[HSE06 ΔSCF on r²SCAN+rVV10 geometries] bare Si(100), with buckled dimers (p(2×2)), C atom (bonded to 3 H and C; C-C 1.51 Å) of intact adsorbed GaEt3, coverage 0.85 per nm² (remark: its lab check passed, but had no case like this; at best metastable, as a reacted form is lower): binding energy Eb of the carbon 1s level with respect to the vacuum level of the surface without adsorbates (calibrated to one measured line) = 289.30 eV
[HSE06 ΔSCF on r²SCAN+rVV10 geometries] hydroxylated (-111) surface of monoclinic HfO2 with 2.3 terminal and 2.3 bridging OH groups per nm², C atom (bonded to 3 H and N; one of 8 alike) of intact adsorbed Hf(NMe2)4, coverage 0.76 per nm² (remark: its lab check passed, but had no case like this; at best metastable, as a reacted form is lower): binding energy Eb of the carbon 1s level with respect to the vacuum level of the surface without adsorbates (calibrated to one measured line) = 290.23 eV
[PBEsol ΔSCF on r²SCAN+rVV10 geometries] bare TiN(100) surface, C atom (bonded to O and 2 C) of intact adsorbed acetylacetone (enol), coverage 0.86 per nm² (remark: its lab check passed, but had no case like this): binding energy Eb of the carbon 1s level with respect to the Fermi energy after calibration to one experimental line = 285.99 eV
[PBEsol ΔSCF on r²SCAN+rVV10 geometries] gaseous bis(acetylacetonato)platinum (Pt(acac)2), C atom (bonded to 3 H and C; one of 4 alike), isolated molecule (remark: its lab check passed, but lacked some of these elements): C 1s binding energy (referenced to the vacuum level, calibrated to one measured line) = 290.60 eV, C 1s CLS relative to C coordinated to 4 H in an isolated CH4 molecule = -0.24 eV
[PBEsol ΔSCF on r²SCAN+rVV10 geometries] bare CoSi2(111), ending in a Si-Co-Si trilayer, C atom (in C8H21N2Si; bonded to 3 H and C; one of 6 alike) of reacted SiH2(NHtBu)2 (split into C8H21N2Si (on Co and Si) and H (on Co and Si)), coverage 0.91 per nm² (remark: its lab check passed, but had no case like this; other products may be lower): binding energy Eb of the carbon 1s level with respect to the Fermi energy after calibration to one experimental line = 284.71 eV
[PBEsol ΔSCF on r²SCAN+rVV10 geometries] amorphous Al2O3 with 7.2 OH per nm², C atom (in CH2O; bonded to 2 H and O, and to O of the surface) of reacted HCHO (turned into CH3O2 (with OH from the slab, on Al)), coverage 0.90 per nm² (remark: one small patch, and a learned potential made the glass; the surface is metastable, as it has a lower form; other products may be lower): binding energy Eb of the carbon 1s level with respect to the vacuum level of the surface without adsorbates (calibrated to one measured line) = 292.54 eV
[RPBE ΔSCF on r²SCAN+rVV10 geometries] Ir(111)-(2×2)-O (θ = 1/4, fcc sites), C atom (bonded to N and 2 C; C-N 1.36 Å, C-C 1.40 to 1.41 Å) of intact adsorbed benzotriazole, coverage 0.98 per nm² (remark: its lab check passed, but had no case like this): binding energy Eb of the carbon 1s level with respect to the Fermi energy after calibration to one experimental line = 285.28 eV
[PBEsol ΔSCF on r²SCAN+rVV10 geometries] bare Rh(111), C atom (in CH3; bonded to 3 H, and to 3 Rh of the surface) of reacted AlMe2(OiPr) (split into C4H10AlO (on Rh) and CH3 (on Rh)), coverage 1.01 per nm² (remark: its lab check passed, but had no case like this; other products may be lower): binding energy Eb of the carbon 1s level with respect to the Fermi energy after calibration to one experimental line = 284.21 eV
[HSE06 ΔSCF on r²SCAN+rVV10 geometries] dried amorphous SiO2, with strained, exposed Si and 1.4 free OH per nm², C atom (in C6H15O3Si; bonded to 3 H and C; one of 3 alike) of reacted Si(OEt)4 (split into C6H15O3Si (on O) and C2H5O (on Si)), coverage 0.69 per nm² (remark: its lab check passed, but had no case like this; one small patch, and a learned potential made the glass; the surface is metastable, as it has a lower form; other products may be lower): binding energy Eb of the carbon 1s level with respect to the vacuum level of the surface without adsorbates (calibrated to one measured line) = 290.68 eV
[PBEsol ΔSCF on r²SCAN+rVV10 geometries] uncovered (111) face of aluminum, C atom (bonded to 2 H, O and C) of intact adsorbed EtOH, coverage 0.91 per nm² (remark: its lab check passed, but had no case like this; the hole is probably overscreened in this small cell): binding energy Eb of the carbon 1s level with respect to the Fermi energy after calibration to one experimental line = 287.25 eV
[RPBE ΔSCF on r²SCAN+rVV10 geometries] uncovered (0001) face of cobalt, C atom (in C2H5S; bonded to 2 H, C and S) of reacted EtSH (split into C2H5S (on Co) and H (on Co)), coverage 1.19 per nm² (remark: its lab check passed, but had no case like this; other products may be lower): binding energy Eb of the carbon 1s level with respect to the Fermi energy after calibration to one experimental line = 284.84 eV
[PBEsol ΔSCF on r²SCAN+rVV10 geometries] a-InGaZnO4 (6.9 OH/nm²), C atom (bonded to 3 H and N; one of 8 alike) of intact adsorbed Sn(NMe2)4, coverage 0.86 per nm² (remark: its lab check passed, but had no case like this; one small patch, and a learned potential made the glass; the surface is metastable, as it has a lower form; at best metastable, as a reacted form is lower): binding energy Eb of the carbon 1s level with respect to the vacuum level of the surface without adsorbates (calibrated to one measured line) = 290.43 eV
[r²SCAN ΔSCF on r²SCAN+rVV10 geometries] gaseous tetraethylgermane (GeEt4), C atom (bonded to 2 H, C and Ge; one of 4 alike), isolated molecule: C 1s binding energy (referenced to the vacuum level, calibrated to one measured line) = 289.63 eV, C 1s CLS relative to C coordinated to 4 H in an isolated CH4 molecule = -1.21 eV, C 1s XPS shift due to initial-state effects, relative to C with 4 bonded H neighbors in CH4 vapor = 0.19 eV, screening contribution to the C 1s binding energy shift with respect to C bound to 4 H atoms in gaseous CH4 = -1.40 eV
[PBEsol ΔSCF on r²SCAN+rVV10 geometries] clean (001)-oriented C54 TiSi2 surface, C atom (bonded to H and 2 C; 3.0 Å above the adsorbate-free surface's top heavy atom) of intact adsorbed pyridine, coverage 0.64 per nm² (remark: its lab check passed, but had no case like this; the thin slab distorts; the surface is metastable, as it has a lower form): binding energy Eb of the carbon 1s level with respect to the Fermi energy after calibration to one experimental line = 284.37 eV
[RPBE ΔSCF on r²SCAN+rVV10 geometries] gaseous triisobutylaluminium (Al(iBu)3), C atom (bonded to 3 H and C; one of 6 alike), isolated molecule (remark: its lab check passed, but lacked some of these elements): C 1s binding energy (referenced to the vacuum level, calibrated to one measured line) = 290.08 eV, C 1s CLS relative to C coordinated to 4 H in an isolated CH4 molecule = -0.76 eV
[r²SCAN ΔSCF on r²SCAN+rVV10 geometries] bare Ge(100), with buckled dimers (p(2×2)), C atom (in CH3; bonded to 3 H, and to Ge of the surface) of reacted InMe3 (split into C2H6In (on Ge) and CH3 (on Ge)), coverage 0.78 per nm² (remark: its lab check passed, but had no case like this; other products may be lower): binding energy Eb of the carbon 1s level with respect to the vacuum level of the surface without adsorbates (calibrated to one measured line) = 288.59 eV
[r²SCAN ΔSCF on r²SCAN+rVV10 geometries] uncovered (110) face of tantalum, C atom (in C2H5S; bonded to 3 H and C) of reacted EtSH (split into C2H5S (on Ta) and H (on Ta)), coverage 0.81 per nm² (remark: its lab check passed, but had no case like this; other products may be lower): binding energy Eb of the carbon 1s level with respect to the Fermi energy after calibration to one experimental line = 285.13 eV
[RPBE ΔSCF on r²SCAN+rVV10 geometries] uncovered (110) face of molybdenum, C atom (in C10H14CuO4; bonded to O and 2 C, and to Mo of the surface; one of 2 alike) of the adsorbed product of the step Cu(acac)2 → Cu(acac)* + acac*, coverage 0.89 per nm² (remark: its lab check passed, but had no case like this; the product may have lower forms): binding energy Eb of the carbon 1s level with respect to the Fermi energy after calibration to one experimental line = 285.92 eV
[PBEsol ΔSCF on r²SCAN+rVV10 geometries] bare RuAl(110) surface, C atom (bonded to 3 H and Ga) of intact adsorbed GaMe3, coverage 1.00 per nm² (remark: its lab check passed, but had no case like this; at best metastable, as a reacted form is lower): binding energy Eb of the carbon 1s level with respect to the Fermi energy after calibration to one experimental line = 283.31 eV
[r²SCAN ΔSCF on r²SCAN+rVV10 geometries] GaN(10-10), with one NH2 on each top Ga and one H on each top N, C atom (in C3H9Si; bonded to 3 H and Si; one of 3 alike) of the adsorbed product of the step N-H* + SiMe3(NMe2) → N-SiMe3* + HNMe2, coverage 1.01 per nm² (remark: its lab check passed, but had no case like this; the product may have lower forms): binding energy Eb of the carbon 1s level with respect to the vacuum level of the surface without adsorbates (calibrated to one measured line) = 288.26 eV
[HSE06 ΔSCF on r²SCAN+rVV10 geometries] β-Si3N4(0001) (6.0 NH2/nm², 6.0 NH/nm²), C atom (in C7H9Ru; bonded to 3 H and C) of the adsorbed product of the step N-H* + Ru(EtCp)2 → N-Ru(EtCp)* + EtCpH, coverage 0.67 per nm² (remark: its lab check passed, but had no case like this; the product may have lower forms): binding energy Eb of the carbon 1s level with respect to the vacuum level of the surface without adsorbates (calibrated to one measured line) = 289.08 eV
[HSE06 ΔSCF on r²SCAN+rVV10 geometries] buckled-dimer Si0.5Ge0.5(100)p(2×2) surface without adsorbates, C atom (in C4H10Al; bonded to 3 H and C; one of 2 alike) of reacted AlEt3 (split into C4H10Al (on Ge) and C2H5 (on Si)), coverage 0.82 per nm² (remark: its lab check passed, but had no case like this; one random arrangement of the alloy; other products may be lower): binding energy Eb of the carbon 1s level with respect to the vacuum level of the surface without adsorbates (calibrated to one measured line) = 289.42 eV
[RPBE ΔSCF on r²SCAN+rVV10 geometries] Ru(0001), with a quarter layer of O in hcp hollows (2×2), C atom (bonded to 3 H and Si; C-Si 1.86 Å; one of 2 alike) of intact adsorbed SiMe3(NMe2), coverage 0.99 per nm² (remark: its lab check passed, but had no case like this; the hole is probably overscreened in this small cell): binding energy Eb of the carbon 1s level with respect to the Fermi energy after calibration to one experimental line = 284.42 eV
[r²SCAN ΔSCF on r²SCAN+rVV10 geometries] bare NiSi(010), in the setting Pnma, whose b is the shortest axis, C atom (in C8H13Pt; bonded to H, 2 C and Pt; one of 4 alike) of reacted Pt(MeCp)Me3 (split into C8H13Pt (on Si) and CH3 (on Si)), coverage 0.89 per nm² (remark: its lab check passed, but had no case like this; the thin slab distorts; the surface is metastable, as it has a lower form; other products may be lower; the hole is probably overscreened in this small cell; a charge-transfer final state, so the main line may lie higher): binding energy Eb of the carbon 1s level with respect to the Fermi energy after calibration to one experimental line = 284.67 eV